DFT results

With EAM (force field), we obtain for Mg4CuAg3Al4 [P2/m] an isotropic shear modulus μ (Hill approximation) of 27.70 GPa, a VRH Young's modulus of 74.62 GPa, a max. Γ phonon freq. (computed cell) of 352.3 cm^-1, a mixing energy relative to MgCuAl and MgAgAl in the Imma structure of -0.726 meV/atom, a Poisson's ratio from the Hill-averaged bulk and shear moduli of 0.347 and a longitudinal sound velocity v<sub>l</sub> (polycrystalline) of 5.139 km/s.
Calculations on trigonal HfTiSe<sub>2</sub>Te<sub>2</sub> [P-3m1, No. 164] with rVV10 yield a lowest zone-center optical phonon frequency (negative if imaginary) of 26.57 cm^-1.
Calculations on orthorhombic SrZnO<sub>2</sub> [Cmcm, No. 63] with optB88-vdW yield a reciprocal of the direction-averaged inverse hole effective mass of 1.054 mₑ.
With PET-OMat-S+D3(BJ) (machine-learned potential), we obtain for monoclinic CdCu<sub>2</sub>GeTeSe<sub>3</sub> [Cm, No. 8] an E<sub>f</sub> of -0.23 eV per atom.